Relaxed structures from a DFT study of cyclo[C(CHCH3)CHCHCHCH] adsorbed on Ni-terminated δ-Ni2Si(100) (axes b < a < c) precovered with 15.3 Si per nm²

They can include metastable forms and reference structures, such as a clean host or a free molecule. Learned potentials proposed many of the starting structures, and made any amorphous part.

A slab (C7H8Ni48Si40), relaxed in rev-vdW-DF2 with the first 32 atoms held:
103
Lattice="10.2355 0 0 -0.551 10.2207 0 0 0 27.5" pbc="T T F"
Ni 0.311 1.679 6
Ni 7.85 4.234 6
Ni 5.154 6.789 6
Ni 2.457 9.344 6
Ni 4.737 0.949 6.646
Ni 2.041 3.504 6.646
Ni 9.58 6.059 6.646
Ni 6.883 8.614 6.646
Si 9.008 0.055 6.872
Si 6.311 2.61 6.872
Si 3.615 5.165 6.872
Si 0.918 7.72 6.872
Si 2.542 1.332 7.232
Si -0.155 3.887 7.232
Si 7.384 6.443 7.232
Si 4.687 8.998 7.232
Ni 8.507 2.226 7.459
Ni 5.81 4.782 7.459
Ni 3.114 7.337 7.459
Ni 0.417 9.892 7.459
Ni 6.777 0.401 8.104
Ni 4.081 2.956 8.104
Ni 1.384 5.511 8.104
Ni 8.923 8.067 8.104
Ni 0.762 2.154 8.508
Ni 8.3 4.709 8.508
Ni 5.604 7.264 8.508
Ni 2.907 9.819 8.508
Ni 9.268 0.329 9.154
Ni 6.571 2.884 9.154
Ni 3.874 5.439 9.154
Ni 1.178 7.994 9.154
Si 5.01 1.23 9.333
Si 2.303 3.788 9.289
Si 9.851 6.341 9.313
Si 7.153 8.896 9.309
Si 8.786 2.486 9.699
Si 6.049 5.059 9.745
Si 3.368 7.633 9.686
Si 0.68 10.161 9.7
Ni 2.797 1.598 9.894
Ni 0.11 4.166 9.91
Ni 7.649 6.721 9.887
Ni 4.952 9.277 9.921
Ni 7.295 0.886 10.648
Ni 4.505 3.444 10.613
Ni 1.895 6.055 10.682
Ni 9.426 8.602 10.68
Ni 7.811 4.13 11.021
Ni 4.955 6.709 11.149
Ni 0.191 1.513 11.158
Ni 2.28 9.177 11.216
Ni 1.971 3.465 11.533
Ni 4.642 0.863 11.605
Ni 9.503 5.969 11.551
Ni 6.863 8.524 11.569
Si 6.208 2.492 11.948
Si 2.429 1.29 12.108
Si 9.986 3.768 12.136
Si 3.493 5.087 12.107
Si 7.299 6.336 12.105
Si 0.81 7.591 12.085
Si 4.593 8.854 12.118
Si 8.367 10.174 12.12
Ni 5.808 4.688 12.431
Ni 8.376 2.233 12.672
Ni 0.365 9.928 12.893
Ni 6.632 0.19 13.036
Ni 3.108 7.273 12.993
Ni 3.931 2.904 13.085
Ni 1.216 5.387 13.068
Ni 8.86 7.85 13.107
Si 2.49 9.382 13.672
Si 0.111 1.607 13.865
Si 5.086 6.546 13.875
Si 4.622 0.904 14.143
Si 1.786 3.326 14.121
Si 6.73 8.352 14.054
Si 7.543 3.936 14.155
Si 9.195 5.7 14.168
Si 5.26 4.321 14.709
Si 0.163 8.596 14.726
Si 8.373 1.935 15.131
Si 1.99 7.069 15.051
Si 6.718 0.252 15.296
Si 3.702 2.702 15.502
Si 0.827 5.047 15.499
Si 8.443 7.609 15.569
H 2.813 9.838 16.75
C 2.778 7.565 16.802
C 3.379 8.911 16.837
C 4.734 8.791 17.038
C 3.9 6.646 17.094
C 5.75 9.883 17.087
H 3.798 5.566 17.192
C 5.047 7.377 17.19
H 6.05 6.985 17.359
H 1.875 7.424 17.42
H 6.709 9.461 17.438
H 4.974 1.31 17.672
C 5.919 0.846 17.987
H 6.697 1.626 17.978
H 5.793 0.494 19.024

A slab (C7H8Ni48Si40), relaxed in rev-vdW-DF2 with the first 32 atoms held:
103
Lattice="10.2355 0 0 -0.551 10.2207 0 0 0 27.5" pbc="T T F"
Ni 0.311 1.679 6
Ni 7.85 4.234 6
Ni 5.154 6.789 6
Ni 2.457 9.344 6
Ni 4.737 0.949 6.646
Ni 2.041 3.504 6.646
Ni 9.58 6.059 6.646
Ni 6.883 8.614 6.646
Si 9.008 0.055 6.872
Si 6.311 2.61 6.872
Si 3.615 5.165 6.872
Si 0.918 7.72 6.872
Si 2.542 1.332 7.232
Si -0.155 3.887 7.232
Si 7.384 6.443 7.232
Si 4.687 8.998 7.232
Ni 8.507 2.226 7.459
Ni 5.81 4.782 7.459
Ni 3.114 7.337 7.459
Ni 0.417 9.892 7.459
Ni 6.777 0.401 8.104
Ni 4.081 2.956 8.104
Ni 1.384 5.511 8.104
Ni 8.923 8.067 8.104
Ni 0.762 2.154 8.508
Ni 8.3 4.709 8.508
Ni 5.604 7.264 8.508
Ni 2.907 9.819 8.508
Ni 9.268 0.329 9.154
Ni 6.571 2.884 9.154
Ni 3.874 5.439 9.154
Ni 1.178 7.994 9.154
Si 5.001 1.229 9.34
Si 2.303 3.789 9.31
Si 9.852 6.341 9.313
Si 7.149 8.896 9.3
Si 8.794 2.482 9.701
Si 6.051 5.052 9.75
Si 3.361 7.63 9.694
Si 0.676 10.161 9.7
Ni 2.78 1.592 9.924
Ni 0.112 4.167 9.92
Ni 7.653 6.724 9.889
Ni 4.943 9.274 9.921
Ni 7.31 0.873 10.624
Ni 4.476 3.43 10.588
Ni 1.89 6.065 10.699
Ni 9.433 8.611 10.688
Ni 7.853 4.143 11.001
Ni 5.003 6.73 11.099
Ni 0.195 1.517 11.175
Ni 2.273 9.183 11.222
Ni 9.523 5.996 11.549
Ni 4.608 0.853 11.614
Ni 1.969 3.521 11.563
Ni 6.864 8.547 11.551
Si 6.197 2.466 11.882
Si 3.558 5.155 12.12
Si 7.291 6.356 12.111
Si 0.82 7.628 12.123
Si 4.639 8.856 12.14
Si 8.378 10.177 12.149
Si 2.386 1.311 12.152
Si 10.002 3.806 12.164
Ni 5.836 4.64 12.339
Ni 8.37 2.262 12.633
Ni 6.665 0.266 13.032
Ni 3.189 7.318 13.011
Ni 0.33 9.944 13.012
Ni 3.897 2.967 13.06
Ni 1.228 5.468 13.128
Ni 8.858 7.882 13.062
Si 2.467 9.407 13.66
Si 0.039 1.627 13.949
Si 6.798 8.37 14.014
Si 4.582 0.968 14.074
Si 7.468 4.021 14.055
Si 1.758 3.354 14.167
Si 9.177 5.73 14.164
Si 5.182 4.617 14.567
Si 4.91 7.03 14.598
Si 8.099 1.84 14.992
Si 1.97 7.054 15.012
Si 0.376 8.859 15.138
Si 6.486 0.055 15.293
Si 3.815 2.873 15.457
Si 0.789 5.069 15.545
Si 8.585 7.685 15.495
C 4.552 7.769 16.355
C 3.019 7.692 16.546
H 1.77 1.409 16.687
C 4.959 9.245 16.718
C 2.584 9.102 16.858
C 1.134 9.456 16.879
H 5.075 7.089 17.049
C 3.659 9.908 17.034
C 1.337 0.641 17.348
H 4.15 0.738 17.321
H 0.248 0.793 17.366
H 2.735 7.015 17.373
H 0.603 8.713 17.51
H 5.681 9.268 17.553
H 1.725 0.831 18.364

A slab (C7H8Ni48Si40), relaxed in rev-vdW-DF2 with the first 32 atoms held:
103
Lattice="10.2355 0 0 -0.551 10.2207 0 0 0 27.5" pbc="T T F"
Ni 0.311 1.679 6
Ni 7.85 4.234 6
Ni 5.154 6.789 6
Ni 2.457 9.344 6
Ni 4.737 0.949 6.646
Ni 2.041 3.504 6.646
Ni 9.58 6.059 6.646
Ni 6.883 8.614 6.646
Si 9.008 0.055 6.872
Si 6.311 2.61 6.872
Si 3.615 5.165 6.872
Si 0.918 7.72 6.872
Si 2.542 1.332 7.232
Si -0.155 3.887 7.232
Si 7.384 6.443 7.232
Si 4.687 8.998 7.232
Ni 8.507 2.226 7.459
Ni 5.81 4.782 7.459
Ni 3.114 7.337 7.459
Ni 0.417 9.892 7.459
Ni 6.777 0.401 8.104
Ni 4.081 2.956 8.104
Ni 1.384 5.511 8.104
Ni 8.923 8.067 8.104
Ni 0.762 2.154 8.508
Ni 8.3 4.709 8.508
Ni 5.604 7.264 8.508
Ni 2.907 9.819 8.508
Ni 9.268 0.329 9.154
Ni 6.571 2.884 9.154
Ni 3.874 5.439 9.154
Ni 1.178 7.994 9.154
Si 5.002 1.228 9.326
Si 2.303 3.782 9.291
Si 9.845 6.338 9.303
Si 7.146 8.891 9.288
Si 8.778 2.482 9.73
Si 6.05 5.067 9.732
Si 3.367 7.622 9.694
Si 0.688 10.16 9.696
Ni 2.799 1.598 9.916
Ni 0.113 4.164 9.903
Ni 7.646 6.724 9.902
Ni 4.938 9.269 9.915
Ni 7.257 0.859 10.617
Ni 4.511 3.461 10.619
Ni 1.895 6.046 10.673
Ni 9.425 8.602 10.667
Ni 7.817 4.198 10.994
Ni 0.257 1.536 11.129
Ni 5.005 6.725 11.133
Ni 2.33 9.205 11.182
Ni 1.998 3.487 11.544
Ni 9.525 6.003 11.549
Ni 6.866 8.57 11.541
Ni 4.673 0.882 11.611
Si 6.226 2.518 11.902
Si 0.831 7.63 12.049
Si 2.454 1.301 12.146
Si -0.199 3.824 12.138
Si 3.529 5.091 12.091
Si 7.322 6.394 12.138
Si 4.659 8.908 12.143
Si 8.39 10.186 12.086
Ni 8.428 2.258 12.46
Ni 5.847 4.701 12.458
Ni 3.16 7.285 12.878
Ni 0.366 9.938 12.867
Ni 6.73 0.265 13.105
Ni 3.946 2.901 13.11
Ni 1.246 5.436 13.087
Ni 8.859 7.927 13.08
Si 2.458 9.346 13.627
Si 0.094 1.62 13.848
Si 5.115 6.567 13.845
Si 7.55 3.92 14.089
Si 9.226 5.688 14.12
Si 6.758 8.365 14.144
Si 4.64 0.844 14.155
Si 1.794 3.361 14.159
Si 8.096 1.658 14.728
Si 5.262 4.341 14.73
Si 2.063 7.128 14.948
Si 0.289 8.863 14.978
Si 6.525 0.033 15.516
Si 3.728 2.679 15.52
Si 0.877 5.146 15.531
Si 8.598 7.558 15.513
H 3.771 8.526 16.246
H 2.306 0.227 16.285
C 2.949 7.869 16.572
C 1.032 9.68 16.622
H 0.082 0.974 17.055
C 1.749 8.509 17.198
H 4.15 6.089 17.325
C 0.54 0.096 17.536
C 3.287 6.739 17.46
H 9.413 9.613 17.78
C 1.368 7.707 18.257
C 2.318 6.638 18.424
H 1.001 0.426 18.481
H 0.487 7.859 18.879
H 2.259 5.867 19.191

A slab (C7H8Ni48Si40), relaxed in rev-vdW-DF2 with the first 32 atoms held:
103
Lattice="10.2355 0 0 -0.551 10.2207 0 0 0 27.5" pbc="T T F"
Ni 0.311 1.679 6
Ni 7.85 4.234 6
Ni 5.154 6.789 6
Ni 2.457 9.344 6
Ni 4.737 0.949 6.646
Ni 2.041 3.504 6.646
Ni 9.58 6.059 6.646
Ni 6.883 8.614 6.646
Si 9.008 0.055 6.872
Si 6.311 2.61 6.872
Si 3.615 5.165 6.872
Si 0.918 7.72 6.872
Si 2.542 1.332 7.232
Si -0.155 3.887 7.232
Si 7.384 6.443 7.232
Si 4.687 8.998 7.232
Ni 8.507 2.226 7.459
Ni 5.81 4.782 7.459
Ni 3.114 7.337 7.459
Ni 0.417 9.892 7.459
Ni 6.777 0.401 8.104
Ni 4.081 2.956 8.104
Ni 1.384 5.511 8.104
Ni 8.923 8.067 8.104
Ni 0.762 2.154 8.508
Ni 8.3 4.709 8.508
Ni 5.604 7.264 8.508
Ni 2.907 9.819 8.508
Ni 9.268 0.329 9.154
Ni 6.571 2.884 9.154
Ni 3.874 5.439 9.154
Ni 1.178 7.994 9.154
Si 5.008 1.232 9.336
Si 2.303 3.786 9.29
Si 9.851 6.341 9.314
Si 7.153 8.897 9.306
Si 8.787 2.486 9.7
Si 6.051 5.058 9.741
Si 3.365 7.635 9.688
Si 0.68 10.161 9.698
Ni 2.796 1.595 9.903
Ni 0.109 4.165 9.91
Ni 7.651 6.722 9.885
Ni 4.952 9.28 9.918
Ni 7.299 0.889 10.65
Ni 4.506 3.444 10.614
Ni 1.889 6.051 10.676
Ni 9.425 8.609 10.682
Ni 7.807 4.129 11.022
Ni 4.966 6.713 11.132
Ni 0.19 1.502 11.165
Ni 2.276 9.183 11.223
Ni 1.968 3.46 11.536
Ni 4.635 0.871 11.611
Ni 9.504 5.964 11.555
Ni 6.862 8.532 11.562
Si 6.207 2.496 11.95
Si 2.423 1.285 12.122
Si 9.988 3.766 12.137
Si 3.496 5.086 12.087
Si 7.301 6.341 12.1
Si 0.806 7.591 12.074
Si 4.592 8.864 12.114
Si 8.367 10.173 12.137
Ni 5.807 4.694 12.435
Ni 8.374 2.238 12.678
Ni 3.106 7.278 12.947
Ni 0.365 9.917 12.921
Ni 6.625 0.201 13.031
Ni 3.924 2.913 13.095
Ni 1.228 5.387 13.073
Ni 8.853 7.859 13.099
Si 2.484 9.37 13.7
Si 5.098 6.571 13.814
Si 0.108 1.605 13.87
Si 4.616 0.911 14.149
Si 1.781 3.319 14.127
Si 9.175 5.705 14.149
Si 6.735 8.374 14.051
Si 7.524 3.95 14.154
Si 5.244 4.36 14.723
Si 0.182 8.537 14.729
Si 2.026 7.016 15.019
Si 8.376 1.96 15.137
Si 6.721 0.28 15.289
Si 3.704 2.72 15.514
Si 0.792 5.036 15.492
Si 8.434 7.595 15.574
H 5.166 7.122 16.542
C 4.344 7.812 16.726
C 2.924 7.418 16.768
C 4.462 9.14 17.052
C 5.725 9.933 17.082
H 2.712 6.493 17.325
C 2.227 8.639 17.256
H 6.562 9.261 17.346
C 3.134 9.651 17.367
H 1.162 8.69 17.484
H 3.46 0.455 17.66
H 5.519 1.665 17.742
C 6.262 0.909 18.039
H 7.244 1.403 18.07
H 6.015 0.573 19.059

A slab (C7H8Ni48Si40), relaxed in rev-vdW-DF2 with the first 32 atoms held:
103
Lattice="10.2355 0 0 -0.551 10.2207 0 0 0 27.5" pbc="T T F"
Ni 0.311 1.679 6
Ni 7.85 4.234 6
Ni 5.154 6.789 6
Ni 2.457 9.344 6
Ni 4.737 0.949 6.646
Ni 2.041 3.504 6.646
Ni 9.58 6.059 6.646
Ni 6.883 8.614 6.646
Si 9.008 0.055 6.872
Si 6.311 2.61 6.872
Si 3.615 5.165 6.872
Si 0.918 7.72 6.872
Si 2.542 1.332 7.232
Si -0.155 3.887 7.232
Si 7.384 6.443 7.232
Si 4.687 8.998 7.232
Ni 8.507 2.226 7.459
Ni 5.81 4.782 7.459
Ni 3.114 7.337 7.459
Ni 0.417 9.892 7.459
Ni 6.777 0.401 8.104
Ni 4.081 2.956 8.104
Ni 1.384 5.511 8.104
Ni 8.923 8.067 8.104
Ni 0.762 2.154 8.508
Ni 8.3 4.709 8.508
Ni 5.604 7.264 8.508
Ni 2.907 9.819 8.508
Ni 9.268 0.329 9.154
Ni 6.571 2.884 9.154
Ni 3.874 5.439 9.154
Ni 1.178 7.994 9.154
Si 5.001 1.228 9.305
Si 2.299 3.789 9.294
Si 7.15 8.883 9.287
Si 9.844 6.35 9.377
Si 8.78 2.486 9.725
Si 6.058 5.07 9.726
Si 3.361 7.619 9.693
Si 0.703 10.161 9.694
Ni 2.806 1.613 9.901
Ni 0.11 4.179 9.907
Ni 7.649 6.721 9.935
Ni 4.94 9.267 9.896
Ni 7.242 0.853 10.601
Ni 4.514 3.47 10.615
Ni 1.869 6.055 10.68
Ni 9.454 8.582 10.661
Ni 7.833 4.206 10.982
Ni 0.285 1.553 11.103
Ni 5.011 6.725 11.111
Ni 2.336 9.188 11.203
Ni 6.872 8.564 11.543
Ni 4.697 0.885 11.587
Ni 1.995 3.514 11.568
Ni 9.467 6.029 11.687
Si 6.237 2.528 11.877
Si 8.412 10.219 12.009
Si 2.494 1.323 12.119
Si 10.011 3.802 12.116
Si 3.552 5.101 12.064
Si 0.824 7.627 12.085
Si 4.66 8.907 12.11
Si 7.296 6.42 12.187
Ni 8.42 2.229 12.425
Ni 5.871 4.695 12.477
Ni 0.43 9.983 12.836
Ni 3.165 7.289 12.86
Ni 6.744 0.218 13.092
Ni 3.988 2.903 13.096
Ni 1.196 5.421 13.126
Ni 8.85 8.177 13.126
Si 2.501 9.37 13.666
Si 0.103 1.633 13.829
Si 5.08 6.509 13.838
Si 4.685 0.854 14.141
Si 1.852 3.323 14.101
Si 7.521 3.769 14.145
Si 9.241 5.436 14.205
Si 6.624 8.322 14.18
Si 8.113 1.547 14.705
Si 1.812 7.035 14.693
Si 5.286 4.326 14.767
Si 0.214 8.822 14.797
Si 8.45 7.338 15.273
Si 6.497 0.003 15.523
Si 3.76 2.657 15.496
Si 0.977 5.004 15.594
H 1.65 1.436 16.634
C 0.213 9.551 16.62
C 0.805 0.795 16.882
H 1.102 9.043 17.042
C 8.7 7.697 17.169
C 9.17 9.1 17.268
H 9.52 7.003 17.437
C 9.923 1.15 17.578
H 6.588 7.976 17.651
H 7.164 6.305 17.849
C 8.548 10.198 17.799
H 9.68 2.156 17.92
C 7.444 7.362 17.972
H 7.587 10.201 18.312
H 7.615 7.55 19.044
